Simulation summary

ordered ZnS₀.₅Se₀.₅ [P3m1], (112̄0) slab, slab thickness = 5.8 Å | DFT-PBEsol | E_vac − E_CBM 3.53 eV
BeCo2Si [Fm-3m], neutral Co-on-Be antisite, 32-atom cell | PW91 | DOS within ~0.4 eV of EF 0.593 states/eV per atom | spin polarisation in the vicinity of the Fermi level -13.31 % | net spin magnetic moment per cell 2.096 Bohr magnetons | largest on-site spin moment 1.024 Bohr magnetons
GeLaPt [I4₁md] | DFT-PBE | cell volume per atom 23.3 Å3/atom
C₂NbW [P6̄m2], neutral W vacancy defect (VW), calculated in a cell of 32 atoms | DFT (r2SCAN) | average outward movement of the atoms coordinating the defect site 0.013 angstrom | largest atomic shift in the host crystal 0.141 angstrom
As₂S₆SnTl₂ [P3̄], neutral S on the Tl site (STl), calculated in a cell of 33 atoms | DFT-PBE | average outward movement of the atoms coordinating the defect site -0.054 angstrom | largest atomic shift in the host crystal 0.379 angstrom
Ge₂Si₄W₃ [C2/m], (100) slab, slab thickness = 17.9 Å | RPBE | DOS within ~0.2 eV of EF 0.271 states/eV per atom
rock-salt CaS [Fm-3m], (001) surface, 8.5 Å film | DFT-PBEsol | average nearest-neighbor distance 2.784 angstrom | separation of the film's two opposite outermost atomic planes 5.676 angstrom | shortest interatomic distance d_min 2.750 angstrom
Al₂As₃Ga₂P [P1], neutral Ga on the As site (GaAs) (site 3 of 3), calculated in a cell of 32 atoms | DFT-PBE | average outward movement of the atoms coordinating the defect site 0.031 angstrom | largest atomic shift in the host crystal 0.083 angstrom
AsCa₃O₈P [R3m] | PBEsol+D3(BJ) (remark: doubtful: the cell and its end members may not have kept one structure) | mixing enthalpy with respect to R3̄m Ca₃P₂O₈ and R3̄m Ca₃As₂O₈ 11.88 meV/atom
Al₃Cu₂ [P3̄m1] | RPBE | DOS within ~0.4 eV of EF 0.292 states/eV per atom
Mg₂N₂Sr [P3̄m1] | PBE0@PBE | calculated Eg (direct) 3.416 eV
HfS₄V [P2/m] | PBE+D3(BJ) | ΔHf -1.26 eV atom⁻¹
bcc Fe, (111) slab, slab thickness = 7.3 Å | PW91 | magnetization M 2.65 μB per atom
Al3InSb2As2 [Cmm2] | revPBE (remark: doubtful: it includes the strain energy of another functional's geometry) | ΔHf -0.26 eV atom⁻¹
HfPtS₄ [C2/m], sheet, 1-layer | HSE06@PBE | calculated Eg (direct) 2.066 eV
Co₂GdNi₃ [Cmmm] | DFT (r2SCAN) (remark: not the ground state) | magnetization M 1.92 μB per atom
Mg₂STe₂Zn [P3m1], (112̄0) slab, slab thickness = 8.7 Å | PET-OMAD-S (machine-learned potential) | surface formation energy 0.19 J/m²
Bi₃Cl₁₂Y [Im3̄m] | DFT (LDA) | cell volume per atom 37.5 Å3/atom
ordered Sc₀.₈Al₀.₂N [Immm], (010) slab, slab thickness = 8.9 Å | HSEsol | calculated Eg (direct) 1.387 eV
Pb₃Se₂Te [P2₁/m], (010) slab, slab thickness = 4.4 Å | DFT-PBEsol | E_vac − E_CBM 3.44 eV
GaInS₃ [R32] | DFT-PBEsol | lattice parameter a 6.369 angstrom | unit-cell parameter c 17.05 angstrom | ρ 4.668 g/cm^3 | average nearest-neighbor distance 2.480 angstrom | mean bond length at the Ga site for 6-fold coordination 2.481 angstrom
Na₃O₄V [I4̄2m], Sn atom occupying a vanadium lattice site (Sn_V), sublattice concentration 1/4 | PBE+U | net spin magnetic moment per cell 1 Bohr magnetons | largest on-site spin moment 0.164 Bohr magnetons
C₂NbTi [R3̄m], (112̄0) slab, slab thickness = 7.7 Å | DFT-PBEsol | DOS within ~0.2 eV of EF 0.339 states/eV per atom
monoclinic GaInO₃ [C2/m], Zn atom occupying a Ga lattice site (ZnGa), sublattice concentration 1/6 | DFT-PBE | net spin magnetic moment per cell 1 Bohr magnetons | largest on-site spin moment 0.195 Bohr magnetons